Computed values

Q: What does BEEF-vdW give for Cu₂NiZn₃ (101̄0) (space group P3̄m1) (d_slab = 10.6 Å)?
A: The electron work function is 4.59 eV.

Q: What does DFT-HSE06 give for the (010) surface of In2PSb (space group P21/m) (11.0 Å film) (remark: doubtful: it includes the strain energy of another functional's geometry)?
A: The surface energy γ is 0.31 J m-2.